First-principles data

| Crystal | Symmetry | Case | Method | Remark | Result |
|---|---|---|---|---|---|
| amorphous In-Zn oxide (In:Zn = 1:1) | - | hydroxyl's O at interstitial H (charge +1) | DFT-r2SCAN | such values missed their lab check; a learned potential made the glass; some sites aren't minima in HSE06; most sites include a lasting rearrangement of the glass | size of the quadrupole coupling C_Q of ¹⁷O (mean over 15 sites) 4.60 MHz; size of the quadrupole coupling C_Q of ¹⁷O (lowest of 15 sites) 2.02 MHz; size of the quadrupole coupling C_Q of ¹⁷O (highest of 15 sites) 6.91 MHz; scatter (1σ) of the size of the quadrupole coupling C_Q of ¹⁷O (over 15 sites) 1.43 MHz; size of the quadrupole coupling C_Q of ¹⁷O (mean over the 5 sites where it's bonded to 2 In and 1 Zn) 4.29 MHz; size of the quadrupole coupling C_Q of ¹⁷O (mean over the 4 sites where it's bonded to 3 In) 4.81 MHz |
| gaseous VEtCl3 | - | - | PBE0-D3(BJ) | - | dipole moment 2.30 D; HOMO energy -7.56 eV; theoretical HOMO-LUMO gap 3.65 eV; zero-point energy 178.2 kJ/mol; standard entropy at 298 K 417 J/(mol K); harmonic wavenumber of the strongest infrared band 487 cm-1 |
| clean Ta(110) single-crystal surface | - | ordered monolayer of the phosphonic acid C8H19O3P (R-PO(OH)2 → RPO3H* + ½ H2, R = octyl), 4.35 × 10¹⁴ molecules/cm², 1 per cell | optB88-vdW on rev-vdW-DF2 geometries | this kind of calculation missed its lab check; such changes were mostly too negative; noisy by about 0.05 eV | change in work function on coating -2.44 eV |
| cubic TiN | No. 225 | freestanding (100) thin film (t = 0.64 nm), 3-atomic-layer slab, ordered Cl adsorption on the top side at a coverage of 5.6 × 10¹⁴ atoms/cm², conduction along [001] at 300 K | DFT-r2SCAN | not checked against measurements | ballistic conductance per width (Fermi level shifted by -0.2 eV) 6.80 G₀/nm; ballistic conductance per width (Fermi level shifted by -0.1 eV) 6.76 G₀/nm; ballistic conductance per width (Fermi level shifted by +0.1 eV) 6.93 G₀/nm; ballistic conductance per width (Fermi level shifted by +0.2 eV) 7.83 G₀/nm |
| gas-phase dissociation 4-FC6H4NH2⁺ → C6H6N⁺ (SMILES Nc1cc[c]cc1) + F | - | parent molecule: 4-fluoroaniline | ωB97M-V//ωB97X-D3(BJ) | not checked against measurements | dissociation energy at 0 K 5.48 eV |
| cubic Cu | No. 225 | solute element Mn at the (111)-oriented free surface, Mn_Cu substitution in the A-step edge row, unreconstructed (557) vicinal with 12.4 Å wide terraces, 1 Mn per 7.6 Å of step | r²SCAN+rVV10 on rescaled PBEsol geometries | - | magnetic moment of Mn 4.3 μB |
| 2H-MoS2 | P63/mmc | interstitial N | r²SCAN+rVV10 with HSE06 band edges | a lower state may be missing | zero phonon line (electron capture at charge 0) 0.81 eV; relaxation energy (electron capture at charge 0) 0.11 eV; mean phonon energy (electron capture at charge 0) 30 meV; lower bound on the Huang Rhys factor (electron capture at charge 0) 3.6; classical barrier to nonradiative capture (electron capture at charge 0) 1.13 eV; emission width at 300 K (electron capture at charge 0) 0.19 eV |
| Pt(111), with a quarter layer of O in fcc hollows (2×2) | - | reaction Ru(dmbd)(CO)3 → Ru(dmbd)(CO)2* + CO* (dissociative adsorption; dmbd = 2,3-dimethylbutadiene), A = 1.07 nm² per surface cell | r²SCAN+rVV10 | not checked against measurements; its electronic state is in doubt | reaction energy (from the separated reactants to the product, at the best site found) -3.17 eV |